{"formula": "CuGe3", "sg": "R-3m", "xc": "DFT (r2SCAN)", "formation energy from the elements [eV atom⁻¹]": 0.04}